Computed values

Crystal & Space group & System & Theory & Remark & Result \\
\hline
gas-phase dissociation TaF5(PH3)⁺ (in loosely held pieces) → TaF5 + PH3⁺ & - & - & ωB97M-V//ωB97X-D3(BJ) & not checked against measurements & energy change on dissociation at 0 K 0.56 eV \\
reaction of the HF2⁻ anion with Si(GeH3)3–GeH3 (model compound for SiGe) that cleaves the Si–Ge linkage in water & - & associative pathway, 3 additional explicit waters, etchant concentration 1 mol/L & PBE0-D3(BJ)/SMD//B3LYP-D4 & this method missed its lab check; ωB97M-V's barriers for Ge and SiGe are far above those from measured etch rates & ΔG‡(25 °C, largest rise from reactants or any earlier minimum) 112.9 kJ mol⁻¹; log10 of the reaction rate per bond in 1/s from the Eyring equation at 25 °C with 1 M etchant -7.0 \\
an isolated pair of neutral Pd and Sn atoms & - & lowest electronic state found, spin-unrestricted & scalar-relativistic r²SCAN & spin-contaminated, so the true ground state's may differ & number of unpaired electrons (n_α − n_β) at r = 0.6 Å 0.00 \\
acetylacetone (enol) adsorbed on hydroxylated bixbyite Y2O3(111), with 3.1 bridging OH per nm² & - & coverage 0.52 per nm², reacted: split into C5H7O2 (on Y) and H (on O), 1 O-H bond opened & r²SCAN+rVV10 & not checked against measurements; other products may be lower & energy change on reactive adsorption of the gas-phase molecule (negative if exothermic) -2.50 eV \\
dissociation of adsorbed cyclo[CH(SiCl3)CHCHCHCH] into adsorbed Cp and SiCl3 on Si-terminated PtSi(011) (lattice parameters b < a < c) & - & - & harmonic transition-state theory on r²SCAN+rVV10//rev-vdW-DF2 & the same calculation in rev-vdW-DF2 missed its lab check on barriers; only an estimate, as no saddle converged & log10 k_fwd (s⁻¹) at 200 °C -11.5; log10 k_fwd (s⁻¹) at 300 °C -7.2; log10 k_fwd (s⁻¹) at 400 °C -4.2; log10 of the site-normalized backward rate constant in s⁻¹ at unit coverages, 300 °C -8.5; reactive sticking coefficient at 300 °C (log10) -4.9 \\
homogeneous gas reaction MoI4 + SiH3 → MoI3 + SiH3I (abstraction route) & - & - & transition-state theory with Eckart tunneling on r²SCAN-D4//ωB97X-D3(BJ) & not checked against measurements; in ωB97M-V at 300 °C it's limited by collisions, so only an upper bound; overstated, as the saddle lies below the reactants & log10 k_HPL at 100 °C (k in cm³/molecule/s) -9.5; log10 k_HPL at 200 °C (k in cm³/molecule/s) -9.9; log10 k_HPL at 300 °C (k in cm³/molecule/s) -10.4; log10 k_HPL at 400 °C (k in cm³/molecule/s) -10.8 \\
gaseous SiHMe(OEt) & - & name: ethoxohydrido(methyl)silicon & binary-encounter-Bethe (BEB) theory on Hartree-Fock orbitals with an ωB97M-V threshold & not checked against measurements & total electron-impact ionization cross section Q_ion(8 eV) 0.110 Å²; total electron-impact ionization cross section Q_ion(10 eV) 0.464 Å²; total electron-impact ionization cross section Q_ion(12 eV) 0.769 Å²; total electron-impact ionization cross section Q_ion(15 eV) 1.75 Å²; total electron-impact ionization cross section Q_ion(20 eV) 4.56 Å²; total electron-impact ionization cross section Q_ion(30 eV) 8.85 Å² \\
low-density amorphous InGaZnO4 (5.53 g/cm³) & - & In atom (with a share of the trapped electrons; neighbours O at 2.15, 2.17, 2.18 and 2.52 Å; nearest metal In at 2.77 Å; 2.07 Å from the defect) at an O vacancy holding one H (charge -1; as H on metal; the missing O was bonded to 2 In and 1 Ga; nearest metals In at 1.4 Å, In at 2.1 Å, Ga at 2.7 Å, Ga at 3.2 Å and Zn at 3.2 Å) & HSE06 ΔSCF on r²SCAN geometries & not checked against measurements; a learned potential made the glass; it may ionize in a larger cell; metals trap two of the electrons, and in HSE06 such forms are almost never as stable as charge +1; without the cell's charged background, about 0.2 eV higher per unit of positive charge & E_B(In 3d) − ⟨E_B(In 3d, defect-free film)⟩ -0.58 eV \\
OH-terminated amorphous HfO2 (6.7 OH nm⁻²) & - & S atom (in CH3O3S; bonded to 3 O and C) of reacted MeSO3H (split into CH3O3S (on Hf) and H (on O)), surface coverage 0.84 nm⁻² & r²SCAN+rVV10 & one small patch, and a learned potential made the glass; other products may be lower & shortest S–O bond 1.45 Å; distance from S to its farthest bonded O neighbor 1.49 Å; r(S-C) 1.77 Å; height h above the top non-H atom of the adsorbate-free slab -0.9 Å \\
the reaction SiH2CH3* → SiHCH3* + H* on Co/Si-terminated CoSi2(110) & - & - & harmonic transition-state theory on optB88-vdW//rev-vdW-DF2 & the same calculation in rev-vdW-DF2 missed its lab check on barriers & log10 k_fwd (s⁻¹) at 200 °C 11.8; log10 k_fwd (s⁻¹) at 300 °C 12.1; log10 k_fwd (s⁻¹) at 400 °C 12.3; log10 of the site-normalized backward rate constant in s⁻¹ at unit coverages, 300 °C 12.8 \\
a-InGaZnO (In:Ga:Zn = 2:1:1) & - & O atom (bonded to 3 In at 2.06 to 2.11 Å), quenched, defect-free, sample ID 7 & HSE06 on r²SCAN geometries & such values missed their lab check; a learned potential made the glass & NQCC C_Q for ¹⁷O 5.88 MHz \\
amorphous SiO2 surface with an OH density of 4.1 nm⁻² & - & reaction O-H* + Ru(cymene)(chd) → O-Ru(cymene)(chd·H)* (Ru(cymene)(chd) = (1,3-cyclohexadiene)(p-cymene)ruthenium), surface cell area 1.45 nm², p = 10 Pa & transition-state theory on r²SCAN+rVV10 & this method missed its lab check on sticking probabilities; a lower path may exist; one patch of a glass that a learned potential made; the product can fall back, so it assumes a further step that takes 1 s; the saddle may be that of another motion; the slab has a lower form & lg(r_net / s⁻¹) per site, competing pathways excluded, T = 150 °C -3.0; lg(r_net / s⁻¹) per site, competing pathways excluded, T = 250 °C -5.5; lg(r_net / s⁻¹) per site, competing pathways excluded, T = 350 °C -7.2; lg(r_net / s⁻¹) per site, competing pathways excluded, T = 450 °C -8.5 \\
one Zr atom on free-standing pristine monolayer 1H-MoSe2 & - & - & RPBE on r²SCAN+rVV10 geometries & not checked against measurements; assumes that the spin changes freely; a lower state that displaces an atom of the sheet isn't counted & penetration barrier through the sheet from the most stable site 0.87 eV \\
S on Sn's site in free-standing monolayer SnS (puckered) & - & - & hybrid DFT (HSE06) & the same atoms are lower as another defect; not checked against measurements & formation energy when neutral (from α-S and α-Sn) 1.68 eV; neutral defect formation energy (Sn-rich) 2.49 eV; neutral defect formation energy (S-rich) 0.86 eV \\
Zr-N scission by HF at an oxidized Zr nitride surface (aqueous, cluster model ZrF3-NHZr(OH)3) & - & 3 extra explicit H2O, [etchant] = 1 M, incoming ligand coordinates to the metal first & r²SCAN-D4/SMD//B3LYP-D4 & this method missed its lab check; the metal has fewer neighbors than in many solids, so may react far more easily than its film; the metal may hold too few waters; ωB97M-V's barriers on metals are below measured ones; forms with a further bridge, which can be much lower, were left out & ΔG‡(25 °C, largest rise from reactants or any earlier minimum) 56.7 kJ mol⁻¹; log10 of the reaction rate per bond in 1/s from the Eyring equation at 25 °C with 1 M etchant 2.9 \\
V3Zn2N & P4132 & r2SCAN structure & LAK & - & Fermi velocity averaged over the Fermi surface 1.95 ×10⁵ m/s \\
gas-phase reaction ZnCl2(AsH3) → ZnCl2 + AsH3 & - & - & a collision-limit estimate on ωB97M(2)//PBE0-D3(BJ) & not checked against measurements & upper limit of log10 k∞ (k∞ in s⁻¹) at 200 °C 11.7; upper limit of log10 k∞ (k∞ in s⁻¹) at 300 °C 12.3; upper limit of log10 k∞ (k∞ in s⁻¹) at 400 °C 12.7 \\
lithium metaniobate & R3c, rhombohedral & LiNbO3-type phase, stretched in the [2-1-13] direction under uniaxial stress conditions & RPBE & - & σ_true (tension, ε = 1%) 1.13 GPa; σ_true (tension, ε = 2.5%) 2.56 GPa; σ_true (tension, ε = 3.8%) 3.51 GPa; σ_true (tension, ε = 4.4%) 3.84 GPa; σ_true (tension, ε = 5%) 4.08 GPa; σ_true (tension, ε = 5.5%) 4.14 GPa \\
aluminium nitride & - & Zn_{Al}-H_{i} associate, charge 0, atom: Zn with 1 H at 1.78 Å and 4 N at 1.94 to 2.43 Å, part of the defect & r²SCAN ΔSCF & such values missed their lab check, which had only other elements & Zn 2p XPS chemical shift vs. Zn on the Al site (q = -1) 1.35 eV; initial-state contribution to the Zn 2p core-level shift relative to substitutional Zn on the Al site in charge state -1 1.56 eV; final-state contribution to the Zn 2p core-level shift relative to Zn on the Al site in charge state -1 -0.21 eV \\
gallium mononitride & P6_3mc, hexagonal & interstitial lithium at an a-type threading edge dislocation (TED), Burgers vector 1/3⟨11-20⟩, line along [0001], glide plane (1-100), core structure: 5/7 ring, one defect per 10.4 Å of line & DFT (r2SCAN) & - & shortest interatomic distance from Li in the bulk crystal (charge state +1) 1.95 Å; net charge on the lithium atom from Löwdin population analysis, for the bulk defect with total charge +1 0.83 e \\
HCl/a-Al2O3 (coverage 14.4 nm⁻², clean starting surface) & - & removal of one surface atom as H2O(g), simulation cell with a 1.11 nm² cross-section parallel to the surface & HSE06//r²SCAN+rVV10 & not checked against measurements; a rebuilt layer, which a real surface needn't reach; an upper bound; one patch of a glass that a learned potential made & lowest-energy removal cost among the sites examined, any ligands taken off the surface 1.01 eV \\
the gas-phase reaction TiCl(NMe2)3 → TiCl(NMe2)2 + NMe2 & - & - & r²SCAN-D4//PBE0-D3(BJ) & not checked against measurements & enthalpy of bond dissociation at 298 K 329.0 kJ mol⁻¹ \\
a-InGaZnO (In:Ga:Zn = 1:2:1) & - & 12 non-hydroxyl O atoms (those within 4 Å of the defect) at interstitial H (charge -1; as a hydroxyl; nearest metals Ga at 2.5 Å, Ga at 2.6 Å, Ga at 2.9 Å, Ga at 3.0 Å and Zn at 3.2 Å) & DFT (r2SCAN) & not checked against measurements; a learned potential made the glass; metals trap two of the electrons, and in HSE06 such forms are almost never as stable as charge +1; without the cell's charged background, about 0.2 eV higher per unit of positive charge & mean initial-state ΔE_B(O 1s) relative to the same atoms with no defect -0.03 eV \\
substitutional N on the O site in amorphous In-Ga-O (In:Ga = 1:5) & - & Ga–O bond distances of 1.84, 1.84 and 1.92 Å at this oxygen site before the defect is introduced & DD-PBE0 & a learned potential made the glass; not checked against measurements, and a related check on crystals missed; a single hole may be bound too weakly; one site in one model; includes a lasting rearrangement of the glass & donor ionization energy (0/1+) 1.45 eV; transition level ε(0/1+) measured from the VBM 2.96 eV \\